Simulation summary

Task: estimate the rev-vdW-DF2//r²SCAN+rVV10 result for the removal of one surface atom as SiI2(g) on initially bare Si(111), with adatoms and rest atoms (2×2), after adsorbing 7.8 I per nm² (1.53 nm² cell) (remark: not checked against measurements; a rebuilt layer, which a real surface needn't reach; an upper bound).
Answer: energy required for removal at the least strongly held site found, any ligands being taken from the surface 1.95 eV

Task: estimate the RPBE//r²SCAN+rVV10 result for the removal of one surface atom as GaF3(g) on GaN(0001) with a 3/4 ratio of F to top-layer Ga, after replacement of 3.8 N per nm² with 3 F per N (1.05 nm² cell) (remark: not checked against measurements; a rebuilt layer, which a real surface needn't reach; an upper bound; the polar slab has an unscreened field).
Answer: energy required for removal at the least strongly held site found, any ligands being taken from the surface 0.82 eV